Simulation summary

compound	symmetry	case	experiment	method	remark	result
orthorhombic zirconia (ZrO2)	No. 29	-	ZrO2 (monoclinic, P21/c): highest zone-centre phonon = 757 cm⁻¹ (highest Raman-active mode, Raman spectroscopy)	DFT-PBEsol	without LO-TO splitting	highest zone-center phonon frequency 712 cm-1
rhombohedral BiInTe3	No. 160	in the BiAsTe3 lattice	-	HISS+SOC	-	theoretical band gap 0.0 eV
monoclinic Ba2AlSnAs	No. 11	-	-	DFT-r2SCAN	-	density 4.509 g/cm³; mean distance to the nearest neighbour 2.779 Å; lattice constant a 8.068 Å; lattice constant b 4.640 Å; lattice constant c 10.21 Å; β of the conventional cell 107.4 °
tetragonal Cu2GaAsSe4	No. 82	-	-	DFT-HSE06	-	density 5.205 g/cm³; mean distance to the nearest neighbour 2.456 Å; lattice constant a 5.727 Å; lattice constant c 11.43 Å; mean distance from the Cu site to its 4 nearest neighbours 2.443 Å
trigonal Ta2Sn3SSe9	No. 156	-	-	HSEsol	-	theoretical band gap 0.0 eV
tetragonal CBrN	No. 107	-	-	HSE06+D3	-	theoretical band gap 6.4 eV
monoclinic ordered AgAlS0.5Te1.5	No. 7	P1-type order, 42% pairs of dissimilar atoms	-	DFT-PBEsol	-	volume 27 Å³/atom
TaWIr3Co3	Amm2	-	-	DFT-r2SCAN	-	net magnetic moment 0.3 μB/atom
triclinic C14H12N2O4	No. 2	at 1.5 GPa	-	DFT (LDA)	doubtful: it relaxed to a cell whose proportions differ from the given one's by over 8%	theoretical band gap 2.2 eV
tetragonal B4P3Bi	No. 121	-	-	DFT-r2SCAN	-	volume 13 Å³/atom
orthorhombic LiLa2O3H	No. 71	under +1.5% shear between [100] and [010]	-	MS-PBEl	-	theoretical band gap 2.4 eV
orthorhombic BaPbHf2O6	No. 25	-	-	DFT-PBEsol	without LO-TO splitting	highest zone-center phonon frequency 741 cm-1